Calculated properties

Within r2SCAN+rVV10, the reaction N-H* + Si2Cl6 → N-Si(SiCl3)Cl2* + HCl (first ligand exchange; SiCl3 = trichlorosilyl) on Si(100)-2×1 slab with one NH2 on every dimer atom on one side of the row and one H on every dimer atom on the other (cell area 1.18 nm²) is found to have a change in the cell's outward dipole (at the transition state, from the surface before the step) of -0.59 e Å, a Hirshfeld charge of the reacting H atom (at the transition state) of 0.08 e, a Hirshfeld charge of the reacting Si atom (at the transition state) of 0.27 e, a Hirshfeld charge of the reacting Cl atom (at the transition state) of -0.14 e and a change in the cell's outward dipole (after the step, with any gaseous product gone, from the surface before the step) of -0.27 e Å.

Within r2SCAN+rVV10, the etch step (*O)2SiF2 + COF2(g) → (*O)SiF3 + *OCOF (COF2 breaking the Si-O back bond; once the site has reacted with 1 HF) on α-cristobalite SiO2(101) surface with 4.9 single silanols/nm² (cell area 1.63 nm²) is found to have a change in the cell's outward dipole (with the products adsorbed, from the surface before the step) of 0.12 e Å.